| Formula | Space group | Functional | Formation energy [eV per atom] |
|---|---|---|---|
| monoclinic La₃Ag₄Sn₂ | No. 12 | r²SCAN | -0.55 |
| monoclinic NaBiIn₂Cl₆ | No. 14 | r2SCAN+rVV10 | -1.32 |
| trigonal KMgNpCl₆ | No. 163 | r2SCAN+rVV10 | -2.33 |
| trigonal HgZnPdF₆ | No. 163 | r²SCAN | -1.83 |
| SrSnV2O8 | P-3m1 | r²SCAN | -2.56 |
| Ba4BiScTi4O15 | Cmmm | r²SCAN | -3.19 |
| rhombohedral La₂Ni₁₆In | No. 160 | r²SCAN | -0.13 |
| monoclinic La₇IrPt₄ | No. 8 | r²SCAN | -1.03 |
| Pt2CuGa | Cmmm | r²SCAN | -0.48 |
| orthorhombic La₂Co₅Zn₅ | No. 47 | r²SCAN | -0.12 |
| MgCrSi2O6 | C2/c | r2SCAN+U | -2.83 |
| orthorhombic Au₂Sb | No. 63 | r²SCAN | 0.04 |
| triclinic La₄FeGa₃O₁₂ | No. 2 | r2SCAN+U | -3.00 |
| monoclinic CsNdCr₂O₈ | No. 13 | r²SCAN | -2.42 |
| orthorhombic LuCuZrS₄ | No. 74 | r²SCAN | -1.68 |
| Ta2WMo6 | C2/m | r²SCAN | -0.10 |
| rhombohedral Sc₄ZrAl₂ | No. 166 | r²SCAN | -0.26 |
| TlBe2MoF8 | R-3 | r2SCAN+U | -3.02 |
| orthorhombic Co₅Ir | No. 59 | r²SCAN | 0.01 |
| tetragonal Li₄CdAl₃ | No. 115 | r²SCAN | -0.23 |
| monoclinic Co₇(TeO₃)₄Br₆ | No. 15 | r2SCAN+U | -1.10 |
| Li3Ca2NbO6 | C2/m | r²SCAN | -2.78 |
| orthorhombic Zr₆AgZn₅ | No. 71 | r²SCAN | -0.25 |
| trigonal Cs₂GdYO₄ | No. 164 | r²SCAN | -2.85 |